DFT results

r²SCAN run on cuprite Cu2O, H at an interstitial site, charge state +1 (remark: such values missed their lab check, which had only other elements) finished: ΔEB(Cu 2p) w.r.t. perfect bulk (initial-state approx., 1 atom, 1.4 Å from defect center) = 0.87 eV, ΔEB(Cu 2p) w.r.t. perfect bulk (initial-state approx., 1 atom, 2.6 Å from defect center) = 0.54 eV, initial-state Cu 2p core-level binding-energy shift relative to the perfect crystal, averaged over 2 atoms 2.7 Å from the defect center = 0.50 eV, initial-state Cu 2p core-level binding-energy shift relative to the perfect crystal, averaged over 2 atoms 3.0 Å from the defect center = 0.60 eV, ΔEB(Cu 2p) w.r.t. perfect bulk (initial-state approx., 1 atom, 3.1 Å from defect center) = 0.50 eV, initial-state Cu 2p core-level binding-energy shift relative to the perfect crystal, averaged over 2 atoms 3.2 Å from the defect center = 0.43 eV